Computed values

According to GGA-PBEsol, the (110) surface of Au5In (P2/m) (film thickness 11.4 Å) (remark: doubtful: the cells may differ in a second way, such as a distortion that only some of them made, so their differences needn't come from the stated change) has an electronic density of states near the Fermi level (within about 0.2 eV) of 0.281 states/eV per atom.
At the HSE06 hybrid DFT level, TiAgAl2 (P4mm) shows an electronic density of states near the Fermi level (within about 0.2 eV) of 0.432 states/eV per atom and an average v_F of 4.918 10⁵ m/s.